First-principles data

Crystal & Symmetry & Case & Method & Conduction-band effective mass [m₀] \\
\hline
CdZnNbVO$_7$ & P1, No. 1 & -3% (001) biaxial strain, out-of-plane dimension fixed & r2SCAN+rVV10 & 2.05 \\